1. otherwise clean Ge(001)-2×1, strained by +1.5% in its plane, reaction Cl* + H* → HCl(g) (recombinative desorption) at the two atoms of one dimer (Ge-Cl and Ge-H), 2.64 nm² cell: rev-vdW-DF2//r2SCAN+rVV10 (remark: not checked against measurements) reaction energy (to the separated products) 1.60 eV, reaction energy (to the adsorbed products, before desorption) 1.35 eV, desorption energy of the gaseous product 0.25 eV
2. solid Ti(dme)Cl4, molecular solid crystallizing in I4̄2d, primitive cell containing 4 formula units: rev-vdW-DF2 (remark: this method missed its lab check on differences between like compounds; this functional's sublimation energies depend on the pseudopotentials) static sublimation energy (no vibrations) 120.3 kJ/mol, sublimation enthalpy at 298 K (estimated as the static energy minus 2RT) 115.4 kJ/mol, energy to separate the crystal into unrelaxed molecules 128.6 kJ/mol, energy change of a free molecule on relaxing from its shape in the crystal -8.2 kJ/mol
3. LiLuSn in P6₃mc, No. 186, structure optimized with r2SCAN: r2SCAN meta-GGA ballistic conductance per area (across the (0001) plane) 0.125 ×10¹⁵ S/m², ballistic conductance per area (across the (10-10) plane) 0.145 ×10¹⁵ S/m², ballistic conductance per area (across the (11-20) plane) 0.147 ×10¹⁵ S/m², ballistic conductance per area (across the (10-11) plane) 0.139 ×10¹⁵ S/m²
4. the reaction WBr5* + H* → WBr4* + HBr* on Si-terminated tetragonal WSi2(112): harmonic transition-state theory on optB88-vdW//rev-vdW-DF2 (remark: the same calculation in rev-vdW-DF2 missed its lab check on barriers) log10 of the forward rate constant in s⁻¹ (200 °C, per site at unit coverages) -6.0, log10 of the forward rate constant in s⁻¹ (300 °C, per site at unit coverages) -2.6, log10 of the forward rate constant in s⁻¹ (400 °C, per site at unit coverages) -0.1
5. amorphous SiO₂ with 4.1 OH per 100 Å² of surface, MoCl5 adsorbed on a full inhibitor layer of trimethoxy(propyl)silane (bound by Si(nPr)(OMe)3 + H* → SiC5H13O2* + CH4O; 2.8 per nm²), less one molecule per cell,, 1.45 nm² surface unit cell: transition-state theory on r2SCAN+rVV10 (remark: not checked against measurements; one patch of a glass that a learned potential made; the slab has a lower form; with estimated vibrations) Arrhenius activation energy of molecular desorption (400 °C) 1.11 eV, log10 of the prefactor of molecular desorption in s⁻¹ (400 °C) 18.0, log10 of the rate constant of molecular desorption in s⁻¹ (250 °C) 7.3, log10 of the rate constant of molecular desorption in s⁻¹ (400 °C) 9.7, log10 of the rate constant of molecular desorption in s⁻¹ (550 °C) 11.2
6. the gas-phase silylation AlH(CH3)2 + SiHCl3 → AlH(SiCl3)(CH3) + CH4: r2SCAN-D4//ωB97X-D3(BJ) (remark: not checked against measurements) reaction enthalpy at 298 K -12.9 kJ/mol
7. amorphous Ga2O3, O atom (bonded to 2 Ga; 1.97 Å from the defect) at interstitial H (charge +1; as a hydroxyl; nearest metals Ga at 2.4 Å, Ga at 2.5 Å, Ga at 2.8 Å, Ga at 3.3 Å and Ga at 3.3 Å): r2SCAN meta-GGA (remark: not checked against measurements; a learned potential made the glass; includes a lasting rearrangement of the glass; without the cell's charged background, about 0.2 eV higher per unit of positive charge; with the core hole its sign may differ) initial-state O 1s binding-energy shift (relative to its element's mean in the defect-free film) -0.28 eV, initial-state O 1s binding-energy shift (relative to the same atom without the defect) 0.36 eV
8. gaseous Cl2, name: chlorine: ωB97X-D3(BJ) Hirshfeld charge on each Cl atom 0.00 e